First-principles data

## PdBiS (P213)
TM results
density of states within about 0.4 eV of the Fermi energy: 0.414 states/eV per atom

## Sc<sub>5</sub>AlN<sub>6</sub> (Cmmm, orthorhombic), (010) surface plane, d<sub>slab</sub> = 13.2 Å
HSE results
γ<sub>surf</sub>: 1.14 J m-2

## WMo<sub>5</sub>N<sub>6</sub> (R32, rhombohedral), neutral W vacancy, 48-atom supercell, referenced to the pure elements
r2SCAN+SOC results
E<sub>f</sub>: -1.63 eV

## Ho<sub>2</sub>SbO<sub>2</sub> (I4/mmm, tetragonal)
GGA-PBEsol results
volume per atom: 19.0 Å3/atom

## Mg<sub>4</sub>Y<sub>5</sub>Zn (P4/mmm, tetragonal), Ca atom occupying an Y lattice site (site 2 of 3), 10% Ca substitution
HSE results
density of states within about 0.4 eV of the Fermi energy: 0.749 states/eV per atom

## BaCdP<sub>2</sub>O<sub>7</sub> (P-1, triclinic), neutral P vacancy (site 1 of 2), 44-site supercell
r²SCAN results
net magnetic moment of the simulation cell (spin only): 1 μB
maximum atom-resolved spin moment: 0.330 μB

## Ga<sub>7</sub>P<sub>4</sub>As<sub>3</sub> (Cm, monoclinic), Ge atom occupying an As lattice site (site 2 of 3), substituted fraction x = 1/9
GGA-PBEsol results
substitution energy: 1.18 eV

## KLaO<sub>2</sub> (P6<sub>3</sub>/mmc, hexagonal)
DD-r2SCANH results
computed largest energy gap near the Fermi level: 6.563 eV
computed gap between the highest occupied and lowest unoccupied levels: 6.563 eV